TaNbVO6 (tantalum niobium vanadium oxide) (P-31c, No. 163)
functional: r2SCAN+U and HSE06
strongest IR peak position: 562 cm^-1
integrated molar absorption coefficient of the strongest IR band: 2955 km/mol
ΣI_IR: 17465 km/mol
largest ωLO among the polar modes: 782 cm^-1

Pb3SnTe4 (lead tin telluride) (Pmn21, No. 31)
functional: r2SCAN+rVV10 and r2SCAN
strongest IR peak position: 54 cm^-1
integrated molar absorption coefficient of the strongest IR band: 529 km/mol
ΣI_IR: 2138 km/mol
largest ωLO among the polar modes: 144 cm^-1